Q: What does r2SCAN meta-GGA give for ScPd2Pb [Fm-3m]?
A: The average Bader volume per Sc atom is 10.9 Å3, the average Bader volume per Pd atom is 20.3 Å3 and the average Bader volume per Pb atom is 21.5 Å3.

Task: estimate the r2SCAN meta-GGA result for hexagonal Zn₃PtY₃Si₂ [P-62m].
Answer: bulk elastic modulus 94 GPa

Task: estimate the r2SCAN meta-GGA result for rhombohedral SnRh₃La₂ [R-3m].
Answer: average Bader volume per La atom 20.8 Å3, average Bader volume per Rh atom 20.7 Å3 and average Bader volume per Sn atom 19.1 Å3

Task: estimate the r2SCAN meta-GGA result for cubic GaZn₃Rh [P2₁3].
Answer: elastic constant C11 187 GPa, elastic constant C12 102 GPa and elastic constant C44 53.0 GPa

Task: estimate the r2SCAN meta-GGA result for tetragonal Au₃CuY₂ [P4mm].
Answer: Drude plasma energy ħΩ_p 4.52 eV, √⟨v_F²⟩ 6.59 ×10⁵ m/s, ρλ 16.7 ×10⁻¹⁶ Ω m², ħω_p,min 4.35 eV, ωp,max 4.61 eV and ρ0λ along the best axis 16.4 ×10⁻¹⁶ Ω m²

Q: What does r2SCAN+rVV10 give for monoclinic AcCeK₂Te₄ [P2/m]?
A: The Ac 5f orbital occupancy per atom is 0.4, the occupied Ac 5f band center relative to the valence band maximum is -2.56 eV, the Te 5s orbital occupancy per atom is 1.7, the occupied Te 5s band center relative to the valence band maximum is -10.29 eV, the Te 5p orbital occupancy per atom is 4.8 and the occupied Te 5p band center relative to the valence band maximum is -1.90 eV.

Task: estimate the r2SCAN meta-GGA result for tetragonal ZnPd₉Zr₂ [P4/mmm].
Answer: σ_abs/V for a small spherical nanoparticle in water at λ = 400–700 nm 9.4 μm²/μm³ and σ_abs/V for a small spherical nanoparticle in water at λ = 700–1350 nm 2.9 μm²/μm³

Task: estimate the r2SCAN meta-GGA result for orthorhombic UCrAgS₄ [Imma].
Answer: m(Cr) 2.83 μB and m(U) 1.94 μB

Task: estimate the r2SCAN meta-GGA result for MgCN2 [R-3m].
Answer: mean net atomic charge of Mg from Bader analysis 1.75 e, mean net atomic charge of C from Bader analysis 1.80 e and mean net atomic charge of N from Bader analysis -1.78 e

Q: What does r2SCAN meta-GGA give for orthorhombic AlLa₃Ge [Fmmm]?
A: The mean net atomic charge of La from Bader analysis is 1.03 e, the mean net atomic charge of Al from Bader analysis is -1.40 e and the mean net atomic charge of Ge from Bader analysis is -1.70 e.

Task: estimate the r2SCAN+rVV10 result for monoclinic TcCs₂Cl₂F₄ [C2/m].
Answer: dNN(Tc–F) 1.95 Å, dNN(Tc–Cl) 2.35 Å and dNN(Cs–F) 3.16 Å

Q: What does r2SCAN meta-GGA give for orthorhombic AmAl₃YbO₇ [Cmm2]?
A: The Am 6d orbital occupancy per atom is 1.0, the EF-referenced center of mass of the occupied Am 6d partial DOS is -5.56 eV, the Am 5f orbital occupancy per atom is 6.5, the EF-referenced center of mass of the occupied Am 5f partial DOS is -0.66 eV, the O 2p orbital occupancy per atom is 5.1 and the EF-referenced center of mass of the occupied O 2p partial DOS is -5.40 eV.

Q: What does r2SCAN meta-GGA give for trigonal ordered Hf₀.₅Ti₁.₅CS [P3m1]?
A: The density of states at the Fermi level is 0.20 per eV per atom.

Task: estimate the r2SCAN meta-GGA result for YNiRhGa2 [I-4m2].
Answer: perceptual lightness L* 79, a* coordinate in CIELAB color space 1, CIELAB yellow-blue coordinate b* 8 and C*ab 8

Task: estimate the r2SCAN meta-GGA result for CsLiUF8 [I-4].
Answer: V/N 18 A^3/atom

Task: estimate the r2SCAN meta-GGA result for tetragonal Zn₄RbP₃ [P4/mmm].
Answer: average Bader volume per Rb atom 27.8 Å3, average Bader volume per Zn atom 13.7 Å3 and average Bader volume per P atom 27.4 Å3